Computed values

## InGaZnO4 (amorphous, low density, 4.75 g/cm³), O atom (bonded to 3 Ga; 2.63 Å from the defect) at an O vacancy holding one H (charge -1; as H on metal; the missing O was bonded to 2 In and 1 Ga; nearest metals Ga at 1.8 Å, In at 2.2 Å, Zn at 2.7 Å, Ga at 3.0 Å and In at 3.2 Å)
r²SCAN results
remark: such values missed their lab check; a learned potential made the glass; it may ionize in a larger cell; metals trap two of the electrons, and in HSE06 such forms are almost never as stable as charge +1
C_Q(¹⁷O): 5.89 MHz
η_Q: 0.39